cubic Pd$_{7}$Te (Fm$\bar{3}$m, cubic) by GGA-PBEsol → density of states within about 0.2 eV of the Fermi energy 1.316 states/eV per atom, arithmetic mean of the Voigt and Reuss shear moduli 37.22 GPa, aggregate Young's modulus Y (VRH) 104.6 GPa, c$_{11}$ 208.8 GPa, c$_{12}$ 172.3 GPa, c$_{44}$ 59.77 GPa